| Compound | Symmetry | Functional | Result | expt. |
|---|---|---|---|---|
| AlO(OH) | P6₃mc | r2SCAN+D4 | E_form -2.51 eV per atom | AlO(OH) (boehmite, Cmcm): formation enthalpy = -1000 kJ/mol (298 K) |
| YOBr₃ | P2₁ | r2SCAN+rVV10 | net spin moment 0.00 μB/atom | - |